Crystal & Symmetry & System & Method & Remark & Result \\
\hline
amorphous mixed oxide of indium, gallium and zinc in the atomic proportions 1:4:1 & - & O atom (bonded to 1 In and 2 Ga; 2.83 Å from the defect) (the higher in coupling of 2 such) at interstitial H (charge -1; as H on metal; nearest metals Ga at 1.6 Å, Zn at 2.7 Å, Ga at 3.1 Å, Ga at 3.2 Å and Zn at 3.3 Å) & DFT (r2SCAN) & such values missed their lab check; a learned potential made the glass; usually not the lowest form at this charge & C_Q(¹⁷O) 4.67 MHz; quadrupolar asymmetry parameter η$_{Q}$ 0.31 \\
amorphous mixed oxide of indium, gallium and zinc in the atomic proportions 10:1:1 & - & In atom (bonded to 6 O; 3.85 Å from the defect) (the higher in coupling of 2 such) at an O vacancy (charge +2; the missing O was bonded to 2 In and 1 Zn; nearest metals Zn at 1.7 Å, In at 2.5 Å, In at 2.6 Å, In at 3.4 Å and In at 3.5 Å) & LAK on r2SCAN geometries & such values missed their lab check, which had only other elements; a learned potential made the glass & ¹¹⁵In quadrupole coupling C_Q (eQV_zz/h) 211 MHz \\
Ir & No. 225 & cleavage fracture on a (111) plane decorated with Se_Ir substitutional defects, 3.91 Se atoms/nm² (1 per 4 primitive surface cells), charge-neutral supercell, cleaved between atomic layers 2.22 Å apart & DFT (r2SCAN) & - & decohesion energy for complete rigid separation 4.010 J/m2 \\
oxidation of the Si-Ge bond of SiH$_{2}$(GeH$_{3}$)-GeH$_{3}$, a molecular model of SiGe, by CH₃C(O)OOH with HF in aqueous solution & - & 3 further explicit H2O molecules, [etchant] 1 M, preassociated, alternative path, multistep oxidation pathway & PBE0-D3(BJ)/SMD//B3LYP-D4 & this method missed its lab check; rough, as a constrained structure stands in for a saddle; ωB97M-V's barriers for Ge and SiGe are far above those from measured etch rates & ΔG‡ at 25 °C (maximum rise in G from the reactants or any prior minimum) 105.6 kJ mol⁻¹ \\
S substituted for one N atom 2.1 Å below the TiN(100) surface & - & - & r2SCAN+rVV10 on rescaled rev-vdW-DF2 geometries & the same calculation in rev-vdW-DF2 missed its lab check on pure metals & substitution energy (S taken from gaseous H2S minus H2, N returned to gaseous NH3 minus 3/2 H2) 2.98 eV; segregation energy relative to the equivalent site 4.3 Å below the surface (negative if this site is favored) 0.24 eV \\
amorphous oxide of In and Ga in the atomic ratio 1:1 & - & O atom (bonded to 3 In and 1 Ga; 3.51 Å from the defect) at an O vacancy with one H 3.2 Å away (charge -1; as H on metal; the missing O was bonded to 3 In and 1 Ga; the metals nearest to the vacant site are Ga at 1.7 Å, In at 1.8 Å, In at 2.5 Å, Ga at 3.6 Å and Ga at 3.7 Å) & DFT (r2SCAN) & such values missed their lab check; a learned potential made the glass; metals trap two of the electrons, and in HSE06 such forms are almost never as stable as charge +1; the sign means little, as η is near 1 & C_Q(¹⁷O) 1.57 MHz; quadrupolar asymmetry parameter η$_{Q}$ 0.92 \\
reaction Ni(tmeda)Cl* + AlH(CH3)2Cl* → NiH(tmeda)Cl* + Al(CH3)2Cl* on Al-terminated NiAl(100) & - & tmeda: tetramethylethylenediamine & r2SCAN+rVV10//rev-vdW-DF2 & this method puts whole depositions too far uphill; a bond is so stretched that an adsorbate may be little more than its pieces & ΔE$_{rxn}$ (species adsorbed separately) -0.32 eV \\
NbN & No. 187 & Os$_{Nb}$, rich limits from the elemental reference phases or the onset of spontaneous vacancy formation, neglecting secondary compound phases & RPBE on r2SCAN geometries & not checked against measurements & solution energy of Os under Nb-rich conditions, relative to bulk Os 4.36 eV; solution energy of Os under N-rich conditions, relative to bulk Os 2.45 eV \\
m-ZrO$_{2}$($\bar{1}$11) (hydroxylated, 4.5 bridging OH per nm²) & - & ordered monolayer of the aminosilane C16H37NSi (O-H* + R-SiMe2(NMe2) → O-SiMe2R* + HNMe2, R = dodecyl), molecular coverage 2.25 nm⁻², 1 per periodic cell & r2SCAN+rVV10 on rev-vdW-DF2 geometries & not checked against measurements; includes a rearrangement of the surface & average reaction energy per adsorbate (uncoated surface and gas as reference, negative = favourable) -1.81 eV \\
2H-WS$_{2}$ (P63/mmc) with a substitutional Tc_W density of 7.7×10²⁰ cm⁻³ (4.17% of the W sublattice) & - & bulk layered host, neutral dopants in periodic supercell geometry, lattice held at undoped r2SCAN+rVV10 values, site sym. mm2, w/o SOC & TASK on r2SCAN+rVV10 geometries & not checked against measurements; another form is close in energy, and other methods may prefer it & mean energy of the 2nd-lowest spin-majority Tc d-like level in the CB above the VB edge 2.04 eV; second-lowest majority-spin Tc d resonant band minimum in the conduction band relative to the VBM 1.86 eV; highest energy of the second majority-spin Tc d-like level from the bottom in the conduction band above the top of the valence band 2.27 eV; fractional occupancy of the second-lowest Tc d-derived level in the conduction band, majority spin 0.0 %; Tc character of the second-lowest majority-spin Tc d resonance in the conduction band 40 % \\
bare NiSi(010), in the setting Pnma, whose b is the shortest axis & - & surface Ni atom (bonded to 5 Si, and to Zn of the adsorbate; 0.1 Å below the adsorbate-free surface's top heavy atom) beside intact adsorbed ZnEt2, coverage 0.44 per nm² & r2SCAN ΔSCF on r2SCAN+rVV10 geometries & its lab check passed, but had no case like this; the thin slab distorts; the surface is metastable, as it has a lower form; its calibration, in a metal, may not carry over; at best metastable, as a reacted form is lower & E$_{B}$(Ni 2p3/2) (E$_{F}$ = 0, calibrated to one experimental line) 853.00 eV \\
CHF$_{3}$ + clean bixbyite Y$_{2}$O$_{3}$(111) system & - & undissociated, 0.52 molecules/nm² & ωB97M-V//r2SCAN+rVV10 & not checked against measurements & adsorption energy (negative if bound) -0.78 eV \\
dried amorphous SiO2, with strained, exposed Si and 1.4 free OH per nm² & - & N atom (bonded to H, C and Si; accepting an H bond from O, donating an H bond to O) of intact adsorbed SiH2(NHtBu)2, coverage 0.69 per nm² & PBEsol ΔSCF on r2SCAN+rVV10 geometries & not checked against measurements; one small patch, and a learned potential made the glass; the surface is metastable, as it has a lower form & core-level N 1s binding-energy shift (relative to N bonded to H, C and Si in gaseous SiH2(NHtBu)2) 1.15 eV \\
HfO$_{2}$ (amorphous, 6.7 surface F per nm²) & - & Si atom (bonded to 4 F, and to O of the surface) of intact adsorbed SiF4, adsorbed at an areal density of 0.84/nm² & HSE06 ΔSCF on r2SCAN+rVV10 geometries & its lab check passed, but had no case like this; one small patch, and a learned potential made the glass; the surface is metastable, as it has a lower form; a bond of the surface opens & Si 2p3/2 binding energy (referenced to the vacuum level of the adsorbate-free surface, calibrated to one measured line) 109.55 eV \\
InP & - & Tc$_{In}$, total spin moment of 2 μB in the +2 charge state and 1 μB in the +1 charge state & DFT (r2SCAN) & one charge would lose its carrier to a band; such values missed their lab check & energy released on relaxing charge state +2 from the equilibrium geometry of charge state +1 to its own 0.08 eV; S$_{HR}$ in charge state +2, from the geometry of charge state +1 4.0; effective phonon energy at charge +2, +2/+1 configuration coordinate 17 meV; energy released on relaxing charge state +1 from the equilibrium geometry of charge state +2 to its own 0.09 eV; S$_{HR}$ in charge state +1, from the geometry of charge state +2 4.1; effective phonon energy at charge +1, +2/+1 configuration coordinate 18 meV \\
gaseous HfCpMe3 & - & name: (cyclopentadienyl)trimethylhafnium & binary-encounter-Bethe (BEB) theory on G0W0 levels//ωB97X-D3(BJ) & not checked against measurements & total electron ionization (EI) cross-section maximum 27.3 Å²; electron energy at which the ionization cross section peaks 69 eV \\
GaN & - & (Cd$_{Ga}$–Sn$_{Ga}$) defect complex, charge +1, spin 1/2, about Cs symmetry, nucleus: Ga with 4 N at 1.93 to 1.95 Å, 1.95 Å from the atom with the most spin, mean of 2 alike & hybrid DFT (HSE06) & the isotropic part lacks core polarization & ⁶⁹Ga principal hyperfine coupling constant (smallest in magnitude) -85.8 MHz; intermediate-magnitude principal value of the ⁶⁹Ga hyperfine tensor -89.5 MHz; ⁶⁹Ga principal hyperfine coupling constant (largest in magnitude) -90.5 MHz \\
bare Ge(100), with buckled dimers (p(2×2)) & - & surface Ge atom (bonded to 3 Ge, and to N of the adsorbate; 0.4 Å below the adsorbate-free surface's top heavy atom) beside the adsorbed product of the step Ta(NMe2)5 → Ta(NMe2)4* + NMe2*, coverage 0.78 per nm² & PBEsol ΔSCF on r2SCAN+rVV10 geometries & its lab check passed, but had no case like this; a 3p hole stands in for the 3d one; the product may have lower forms & Ge 3d5/2 binding energy (referenced to the vacuum level of the adsorbate-free surface, calibrated to one measured line) 33.99 eV; Ge 3d5/2 binding energy shift relative to the substrate peak 0.17 eV \\
a single Mo adatom at a B step (with a triangular microfacet) of Pd(111) & - & - & transition-state theory on RPBE with PBEsol's prefactor & the same calculation in r2SCAN+rVV10 missed its lab check on barriers; the adatom is metastable, as it's lower once it enters or rearranges the surface; functionals disagree on its spin; the slab's magnetism may be an artefact; the prefactor is assumed, and may be tenfold off & push-out rate per path for descending the step at 25 °C 8e+10 s⁻¹; push-out rate per path for descending the step at 100 °C 1.8e+11 s⁻¹ \\
amorphous oxide of Ga and Zn in the atomic ratio 1:5 & - & O atom (neighbours Zn at 1.82 Å (which has 3 O), Zn at 1.98 Å (4 O), Zn at 2.03 Å (4 O), Zn at 2.03 Å (4 O); 3.03 Å from the defect) at an O vacancy (charge +2; the missing O was bonded to 5 Zn; nearest metals Zn at 2.3 Å, Zn at 2.3 Å, Zn at 2.4 Å, Zn at 2.6 Å and Zn at 2.7 Å), 1 eV smearing, energy calibration from the experimental ZnO peak position & LAK with a full core hole on r2SCAN geometries & not checked against measurements; a learned potential made the glass; includes a lasting rearrangement of the glass & O K-edge absorption intensity at the top of peak 1 of 4 (as a cross section) 0.96 Mb; O K-edge XANES peak height (absolute cross section, 2nd of 4 peaks) 0.84 Mb; maximum cross-section of the 3rd of 4 peaks in the O K-edge absorption spectrum 0.49 Mb; cross section at the 4th of 4 maxima in the O K-edge XANES 0.54 Mb \\
oxygen vacancy (V_O) in amorphous indium hafnium oxide with In:Hf = 5:1 & - & over 19 sampled electron-trap-capable sites, E$_{C}$ − E$_{F}$ = 0 eV & HSE06 (relaxed in HSE06) & a learned potential made the glass; not checked against measurements & fraction of sites for which q = +2 is the stable charge state 89 %; fraction of sites for which q = 0 is the stable charge state 11 % \\
ZrHfO$_{4}$ & No. 7 & (Al$_{Zr}$–V$_{O}$) defect complex, polar orthorhombic phase, alternating Hf/Zr (001) layers, charge state 0, S = 1/2, O site coordinated by 2 Hf and 2 Zr (average distance 2.19 Å), approximately C1 symmetry & hybrid DFT (HSE06) & - & net spin magnetization summed over all Al sites 0.00 electrons; net spin magnetization summed over all Hf sites 0.32 electrons; net spin magnetization summed over all O sites 0.31 electrons; net spin magnetization summed over all Zr sites 0.37 electrons \\
wurtzite AlN & P63mc & C on Al's site, net spin 0 μB at charge -1 and 1 μB at charge -2, in a metastable form at charge -1 & DFT (r2SCAN) & it has rearranged away from the named sites; one charge is never the lowest (negative U); this method missed its lab check & trap level E$_{t}$ − E$_{v}$ (-1/-2) 4.39 eV; trap depth E$_{c}$ − E$_{t}$ (-1/-2) 0.51 eV \\
H-covered Ge(001)-2×1 & - & reaction SiH2Cl2(g) + H* → SiHCl2* + H2(g) (exchange with a surface group; the two bonds swap partners) at a surface Sn atom next to Ge, surface cell area 2.56 nm² & transition-state theory on ωB97M-V//r2SCAN+rVV10 with a CCSD(T) cluster correction & not checked against measurements; a lower path may exist & log10(rate/s⁻¹) per free site from the gas at 1 Torr, 300 °C -17.4; log10(rate/s⁻¹) per free site from the gas at 1 Torr, 400 °C -14.5; log10(rate/s⁻¹) per free site from the gas at 1 Torr, 500 °C -12.3; log10 of the rate constant in s⁻¹ from the adsorbed state at 300 °C -9.0; log10 of the rate constant in s⁻¹ from the adsorbed state at 400 °C -5.8; log10 of the rate constant in s⁻¹ from the adsorbed state at 500 °C -3.4 \\